Simulation summary

compound & functional & remark & clamped-ion relative permittivity & static dielectric constant κ \\
\hline
Zr0.67Y0.26Si0.07OxNy glass (N/(N+O) = 0.36) & r²SCAN+rVV10 & a learned potential made the glass & 5.53 & 26.2 \\
P5S27Se68 glass & r²SCAN+rVV10 & a learned potential made the glass & 6.28 & 7.71 \\
Si0.8Mg0.2O1.8 glass & r²SCAN+rVV10 & a learned potential made the glass & 2.28 & 4.88 \\
amorphous As49Sb16S22Se13 & r²SCAN+rVV10 & a learned potential made the glass & 10.9 & 17.5 \\
amorphous Sb18Ge17Te65 & r²SCAN+rVV10 & a learned potential made the glass & 19.2 & 46.0 \\
Hf0.58Nb0.2Y0.12La0.1O1.99 glass & r²SCAN+rVV10 & a learned potential made the glass & 4.42 & 21.9 \\
amorphous Sn51In49 oxide & r²SCAN+rVV10 & a learned potential made the glass & 4.37 & 15.2 \\
Ta0.64La0.36O2.14 glass & r²SCAN+rVV10 & a learned potential made the glass & 4.07 & 20.8 \\
amorphous Al79Zr21 oxynitride with 25% N & r²SCAN+rVV10 & a learned potential made the glass & 3.77 & 12.9 \\
In0.5Si0.3W0.2O1.95 glass & r²SCAN+rVV10 & a learned potential made the glass & 3.49 & 10.9 \\
Te0.4Ge0.3Se0.3 glass & r²SCAN+rVV10 & a learned potential made the glass & 11.0 & 17.5 \\
Si0.62Na0.2Li0.18O1.43 glass & r²SCAN+rVV10 & a learned potential made the glass & 2.26 & 5.41 \\
Hf0.66Ta0.21Si0.13O2.105 glass & r²SCAN+rVV10 & a learned potential made the glass & 4.01 & 16.2 \\
Si0.49Al0.22B0.21Zn0.08O1.705 glass & r²SCAN+rVV10 & a learned potential made the glass & 2.35 & 5.11 \\
amorphous Al77Y12K11 oxide & r²SCAN+rVV10 & a learned potential made the glass & 2.79 & 8.43 \\
Hf0.78Sc0.22O1.89 glass & r²SCAN+rVV10 & a learned potential made the glass & 4.36 & 20.1 \\
Ta0.76Ba0.15Ge0.09O2.23 glass & r²SCAN+rVV10 & a learned potential made the glass & 4.01 & 18.4 \\
Ti0.73Pb0.27O1.73 glass & r²SCAN+rVV10 & a learned potential made the glass & 5.39 & 32.8 \\
Al0.59Li0.34Si0.07O1.195 glass & r²SCAN+rVV10 & a learned potential made the glass & 2.59 & 7.80 \\
amorphous Al29Ta27Hf25Si19 oxide & r²SCAN+rVV10 & a learned potential made the glass & 3.49 & 12.0 \\
Si0.36H0.35N0.29 glass (mass density 2.274 g cm⁻³) & r²SCAN+rVV10 & a learned potential made the glass & 4.25 & 6.83 \\
Si0.55Y0.36Ca0.09OxNy glass (N/(N+O) = 0.53) & r²SCAN+rVV10 & a learned potential made the glass & 3.94 & 13.0 \\
As28Se7Te65 glass & r²SCAN+rVV10 & a learned potential made the glass & 17.1 & 32.4 \\
Zn0.46In0.26Si0.15Mg0.13O1.28 glass & r²SCAN+rVV10 & a learned potential made the glass & 3.72 & 13.0 \\
Si0.5Al0.4Ge0.1O1.8 glass & r²SCAN+rVV10 & a learned potential made the glass & 2.45 & 5.55 \\
Hf0.53Al0.25Zr0.22O1.875 glass & r²SCAN+rVV10 & a learned potential made the glass & 4.10 & 18.8 \\
Hf0.58Ta0.3Si0.12O2.15 glass & r²SCAN+rVV10 & a learned potential made the glass & 3.99 & 15.9 \\
In0.36Zn0.36Sn0.28O1.46 glass & r²SCAN+rVV10 & a learned potential made the glass & 4.40 & 15.0 \\
(Li2O)0.2(GeO2)0.8 glass & r²SCAN+rVV10 & a learned potential made the glass & 2.93 & 8.66 \\
amorphous As38Ge27Se35 & r²SCAN+rVV10 & a learned potential made the glass & 10.2 & 14.0 \\
Sn0.52Ga0.29Mg0.19O1.665 glass & r²SCAN+rVV10 & a learned potential made the glass & 3.89 & 13.3 \\
Hf0.56La0.37Si0.07O1.815 glass & r²SCAN+rVV10 & a learned potential made the glass & 4.11 & 21.7 \\